O vacancy with added NH near the interface of SiO2 on Si(001) (model 2), at a depth of 0.8 Å in the Si from interface 1
functional: DFT-HSE06
remark: one site in one model; not checked against measurements
passivation reaction energy (negative if exothermic) exchanging atoms with N2 molecules and H2 molecules at a Fermi level at mid-gap of Si: -1.42 eV
defect passivation reaction energy from NH3 evolving H2, exothermic negative, E_F at midgap of Si: -0.31 eV

As vacancy with added NH near the interface of Al2O3 on As-terminated In0.5Ga0.5As(001), interface 1 (Al2O3 on the upper As-terminated In0.5Ga0.5As(001) face), 1.1 Å into the In0.5Ga0.5As
functional: DFT-r2SCAN
remark: one site in one model; not checked against measurements
energy of the passivation reaction with N2 and H2 molecules as atom reservoirs, Fermi level at the mid-gap of In0.5Ga0.5As, exothermic < 0: -1.65 eV
passivation reaction energy (negative if exothermic) from NH3, releasing H2 (Fermi level at mid-gap of In0.5Ga0.5As): -0.66 eV

O vacancy with added NH near the interface of HfO2/SiO2 on Si(001), depth 0.1 Å into a-SiO2 above interface 1, the upper Si(001) face
functional: DFT-r2SCAN
remark: one site in one model; not checked against measurements
passivation reaction energy (negative if exothermic) exchanging atoms with N2 molecules and H2 molecules at a Fermi level at mid-gap of Si: -1.91 eV
defect passivation reaction energy from NH3 evolving H2, exothermic negative, E_F at midgap of Si: -0.92 eV

Si dangling bond (backed by three O) with added NH2 near the interface of SiO2 on Si0.75Ge0.25(001) strained to Si, a-SiO2 side of interface 2, d = 3.6 Å
functional: HISS
remark: one site in one model; the site was built around H, so may be tight; a lower structure may be missing; not checked against measurements
energy of the passivation reaction with N2 and H2 molecules as atom reservoirs, Fermi level at the mid-gap of Si0.75Ge0.25, exothermic < 0: -3.73 eV
reaction energy for defect + NH3 → passivated defect + 1/2 H2 (negative if exothermic), Fermi level at midgap of Si0.75Ge0.25: -2.50 eV

an O vacancy with added NH near the interface of monoclinic HfO2(001) on amorphous SiO2, 6.2 Å into the amorphous SiO2 from interface 1
functional: DFT-HSE06
remark: one site in one model; includes a wider rearrangement of the stack; not checked against measurements
passivation reaction energy (negative if exothermic) exchanging atoms with N2 molecules and H2 molecules (Fermi level at mid-gap of monoclinic HfO2): -0.48 eV
passivation reaction energy (negative if exothermic) from NH3, releasing H2 (Fermi level at mid-gap of monoclinic HfO2): 0.63 eV